We ran DD-r²SCAN on the $\mathrm{N_{O}}$–$\mathrm{N_{O}}$ complex in low quartz (silica) (in its lowest form at each charge) (remark: depends on the cell's size; not checked against measurements) and found that its relaxation volume (charge +1, Fermi level at the valence band top) is -31.1 Å³ and its relaxation volume (charge +1, Fermi level at the conduction band bottom) is -10.5 Å³.

When an ordered monolayer of the sulfonic acid C6H6O3S (R-SO3H → RSO3* + H*, R = phenyl, H* on a surface anion) on bare hexagonal La2O3(0001) (3.74 molecules per nm², 2 per cell) is calculated with BEEF-vdW on rev-vdW-DF2 geometries (remark: not checked against measurements; includes a rearrangement of the surface), the reaction energy per molecule (from the uncoated surface and the gas, negative if favourable) is -2.44 eV.

We ran LAK on r²SCAN geometries on an O atom (bonded to 4 In; 2.91 Å from the defect) at an O vacancy holding two H (charge +2; as one H on metal and a hydroxyl; the missing O was bonded to 3 In; nearest metals In at 2.0 Å, In at 2.3 Å, In at 2.7 Å, Zn at 2.8 Å and In at 3.5 Å) in amorphous In-Zn mixed oxide with a molar In-to-Zn ratio of 5:1 (remark: such values missed their lab check; a learned potential made the glass) and found that its quadrupole coupling C_Q of ¹⁷O is 2.97 MHz.

When Be on B's site next to C on B's site in BN in F-43m (in its lowest form at each charge) is calculated with HSE06 (remark: the pair may not be bound; a charge isn't stable at this strain; not checked against measurements), the change in formation energy at a hydrostatic volume change of -1.5% (charge -2, Fermi level at the valence band top) is 248 meV, the change in formation energy at -2% biaxial strain in the (001) plane in the most favourable orientation (charge -2, Fermi level at the valence band top) is 159 meV and the change in formation energy at +2% biaxial strain in the (001) plane in the most favourable orientation (charge -2, Fermi level at the valence band top) is -989 meV.

When the $\mathrm{v_{O}}$–$\mathrm{La_{Zr}}$ complex in HZO in Pc (polar orthorhombic phase, Hf and Zr in alternate (001) planes, charge 0, spin 1/2, on the O site with 1 Hf and 2 Zr at a mean 2.11 Å, about C1 symmetry, nucleus: Zr with 6 O at 2.02 to 2.24 Å, 3.58 Å from the atom with the most spin) is calculated with r²SCAN on HSE06 geometries, the quadrupole coupling eQVzz/h of ⁹¹Zr is -32.0 MHz and the net spin on the atom (in its Voronoi cell) is 0.190 electrons.

When an O vacancy with one H 4.1 Å away (charge 0; as H on metal; the missing O was bonded to 2 In and 1 Zn; the metals nearest to the vacant site are In at 1.8 Å, In at 1.9 Å, Zn at 2.2 Å, Zn at 2.5 Å and In at 3.5 Å) in a-InGaZnO$_4$ (low density, 5.24 g/cc) is calculated with HSE06 on r²SCAN geometries (remark: not checked against measurements; a learned potential made the glass; this form is never the stable one in HSE06), the standard deviation of the whole ESR pattern from In, Ga and H hyperfine splittings is 297.2 mT, the standard deviation of the whole ESR pattern from In, Ga and H hyperfine splittings (without the nucleus that adds most) is 65.4 mT and the participation ratio of the spin (as a share of a cell of about 170 atoms) is 0.047.

We ran binary-encounter-Bethe (BEB) theory on G0W0 levels//ωB97X-D3(BJ) on gaseous In(OAc)2 (name: bis(acetato)indium) (remark: this method missed its lab check) and found that its peak total electron-impact ionization cross section is 19.9 Å².

When a $\mathrm{Ti_{Hf}}$ center in ferroelectric orthorhombic hafnium oxide (charge -1, spin 1/2, about C1 symmetry, nucleus: Ti with 7 O at 2.03 to 2.39 Å, part of the defect and with the most spin) is calculated with PBEsol on HSE06 geometries (remark: transition-metal guests' couplings missed their lab check; the electron may be partly the host's own; the orbital term is left out, and may be large), the axial ⁴⁷Ti hyperfine coupling b (A∥ = a + 2b) is 15.7 MHz.

When the protonolysis reaction WHCl$_4$(g) + H$_2$(g) → WH$_2$Cl$_3$(g) + HCl(g) is calculated with transition-state theory with Eckart tunneling on CCSD(T)//ωB97X-D3(BJ) (ωB97X-V for some structures) (remark: the same calculation in ωB97M-V missed its lab check on rates; strong spin-orbit coupling is left out; its basis overbinds saddles with such heavy atoms, so the barrier is probably too low), the log10 of the rate constant in cm³ molecule⁻¹ s⁻¹ (100 °C, high-pressure limit) is -24.5, the log10 of the rate constant in cm³ molecule⁻¹ s⁻¹ (200 °C, high-pressure limit) is -21.9, the log10 of the rate constant in cm³ molecule⁻¹ s⁻¹ (300 °C, high-pressure limit) is -20.1 and the log10 of the rate constant in cm³ molecule⁻¹ s⁻¹ (400 °C, high-pressure limit) is -18.9.

When an In atom (bonded to 5 O; 3.91 Å from the defect) at interstitial H (charge -1; as H on metal; nearest metals Ga at 1.6 Å, Zn at 1.8 Å, Ga at 2.9 Å, Ga at 3.2 Å and In at 3.4 Å) in a-InGaZnO (In:Ga:Zn = 3:2:1) is calculated with LAK on r²SCAN geometries (remark: such values missed their lab check, which had only other elements; a learned potential made the glass; usually not the lowest form at this charge), the quadrupole coupling C_Q of ¹¹⁵In is 203 MHz.

We ran HISS + transition-state theory with r²SCAN prefactors on H interstitial in 10:1:1 (In:Ga:Zn) amorphous In-Ga-Zn oxide (177-atom sample no. 4) (remark: a learned potential made the glass; the activation energy is too high, to judge by measurements) and found that its log10 of the defect's diffusivity in cm²/s (charge +1, at 100 °C) is -22.3, its log10 of the defect's diffusivity in cm²/s (charge +1, at 200 °C) is -18.2 and its log10 of the defect's diffusivity in cm²/s (charge +1, at 300 °C) is -15.4.

When a $\mathrm{F_{i}}$ center in galena (lead sulfide) is calculated with DD-RSH-CAM, the distance from the F atom to its nearest neighbour, Pb (charge -1) is 2.46 Å.

We ran HSE06 on the $\mathrm{Ta_{Zr}}$–$\mathrm{Ca_{Zr}}$ complex in monoclinic zirconia (charge -2, spin 1/2, about C1 symmetry, nucleus: Zr with 7 O at 1.98 to 2.34 Å, 3.9 Å from the atom with the most spin) (remark: hardly checked against measurements for such a metal; the isotropic part is numerically unsure by about 3 MHz; the isotropic part lacks core polarization) and found that its principal ⁹¹Zr hyperfine value (smallest in size) is 4.14 MHz, its principal ⁹¹Zr hyperfine value (middle in size) is 5.84 MHz and its principal ⁹¹Zr hyperfine value (largest in size) is 8.59 MHz.

When a $\mathrm{Na_{Si}}$ center in iridium monosilicide in Pnma (rich limits set by the pure elements or spontaneous vacancies, ignoring other compounds) is calculated with optB86b-vdW on r²SCAN geometries (remark: not checked against measurements; may not be converged with the cell's size), the solution energy (Ir-rich, Na from bulk Na) is 2.22 eV and the solution energy (Si-rich, Na from bulk Na) is 3.51 eV.

When the prereaction complex for the ligand exchange MoF$_5$(g) + BCl$_3$(g) → MoClF$_4$(g) + BCl$_2$F(g) (doublet) is calculated with ωB97M-V//ωB97X-D3(BJ) (remark: not checked against measurements), the enthalpy at 298 K relative to the separated reactants is -16.9 kJ/mol.

When Be on Zr's site in ZrSiO4 in I41/amd is calculated with r²SCAN with HSE06 band edges + a polaron self-interaction correction (remark: the host's gap may be too narrow; the carriers probably lie mostly on the host's atoms), the transition level above valence band (-1/-2) is 1.91 eV and the transition level below conduction band (-1/-2) is 4.54 eV.

When an O atom (bonded to 2 In and 2 Zn; 3.16 Å from the defect) at an O vacancy (charge +2; the missing O was bonded to 3 In and 1 Zn; nearest metals In at 2.0 Å, Zn at 2.3 Å, In at 2.4 Å, In at 2.7 Å and In at 3.5 Å) in amorphous In-Zn mixed oxide with a molar In-to-Zn ratio of 1:3 is calculated with r²SCAN (remark: not checked against measurements; a learned potential made the glass; includes a lasting rearrangement of the glass; without the cell's charged background, about 0.2 eV higher per unit of positive charge; with the core hole its sign may differ), the initial-state O 1s binding-energy shift (relative to its element's mean in the defect-free film) is -0.06 eV and the initial-state O 1s binding-energy shift (relative to the same atom without the defect) is -0.01 eV.

We ran HSE06 on the La-for-Si substitution in the near-interface region of SiO$_2$ on polar-oriented 4H-SiC (0.9 Å into the 4H-SiC from interface 2, the C face, (000-1), of 4H-SiC against SiO2, at a site bonded to 4 C, Fermi level at the VBM of 4H-SiC, against double hcp La and Si) (remark: one site in one model; includes a wider rearrangement of the stack; a hybrid's energy for a metal is a doubtful reference; not checked against measurements) and found that its formation energy (charge +1) is 3.99 eV, its formation energy (charge 0) is 4.79 eV and its formation energy (charge -1) is 6.64 eV.

When CdSe in P63mc (wurtzite structure, in shear on (10-10) along [-12-10], other stresses relaxed) is calculated with r²SCAN (remark: this method missed its lab check), the ideal shear strength (first peak of the true stress) is 2.27 GPa and the ratio of the ideal strength to the shear modulus is 0.159.

When monolayer PbSnS$_2$ in the SnS structure, Sn and S on top, Pb and S at the bottom (uniform polarization reversal at fixed lattice, at the transition state) is calculated with r²SCAN+rVV10 (remark: not checked against measurements), the shortest Pb-S distance (Pb with 5 neighbors) is 2.63 Å, the longest Pb-S distance (Pb with 5 neighbors) is 3.03 Å, the shortest Sn-S distance (Sn with 5 neighbors) is 2.57 Å and the longest Sn-S distance (Sn with 5 neighbors) is 3.17 Å.

We ran r²SCAN+rVV10 on rev-vdW-DF2 geometries on an ordered monolayer of the thiol C8H18S (R-SH → RS* + ½ H2, R = octyl) on bare β-Mo2N(001) (3.69 molecules per nm², 2 per cell) (remark: this kind of calculation missed its lab check; r2SCAN+rVV10's magnetism here may be an artefact; such changes were mostly too negative) and found that its change in work function on coating is -0.87 eV.

We ran r²SCAN+rVV10 on the band of the antisymmetric N-C stretch of CH2 bonded to C and N (mixed with the rock of CH3 bonded to C; rock of CH2 bonded to C and N; 6 modes per cell) at the reacting site after the step Si-H* + Hf(NEt2)4 → Si-Hf(NEt2)3* + HNEt2 on Si(100)-(2×1):H with one H bonded to each Si of every dimer (1.2 nm² cell) (remark: the product may have lower forms) and found that its mean length of the stretching bonds is 1.453 Å, its Cartesian force constant between the bond's two atoms (along the bond) is 18.7 eV/Å² and its share of the named motion in the band is 35 %.

When a near-interface O vacancy in a-SiO$_2$/β-Ga$_2$O$_3$(010) (0.8 Å into the β-Ga2O3 from interface 1, at a site bonded to 2 Ga + 1 Si, Fermi level at the VBM of β-Ga2O3, against O2 molecules) is calculated with HISS (remark: one site in one model; not checked against measurements), the formation energy (charge +1) is 2.17 eV and the formation energy (charge 0) is 5.60 eV.

We ran LAK on r²SCAN geometries on In-doped GaSb (F-43m, 5.5×10²⁰ cm⁻³, 3.12% of Ga sites substituted) (periodic array of neutral dopants, at the undoped r2SCAN+rVV10 lattice, no spin-orbit coupling) (remark: not checked against measurements) and found that its dopant scattering potential for electrons (rms matrix element times cell volume, between states 0.89 Å⁻¹ apart and 0.14 eV from the band edge) is 52 eV Å³.